[r2SCAN+rVV10] monoclinic Ag3TeSe2 in P2_1/m: bulk modulus = 42 GPa
[r2SCAN] monoclinic ordered ScHf0.5Zr1.5N3 in C2/m: formation energy = -2.05 eV per atom
[r2SCAN] monoclinic Zn2Sr3Ge2 in C2/m: field gradient Vzz (Zn) = 10.4 ×10²¹ V/m², field gradient's asymmetry (Zn) = 0.29, quadrupole coupling size (Zn) = 30.6 MHz, highest NQR line (Zn) = 9.03 MHz, field gradient Vzz (Ge) = 13.3 ×10²¹ V/m², field gradient's asymmetry (Ge) = 0.33
[r2SCAN] orthorhombic Sn4Zn4Y3 in Immm: colour CIELAB (L*) = 77, colour CIELAB (a*) = 2, colour CIELAB (b*) = 0.00, colour CIELAB (C*) = 2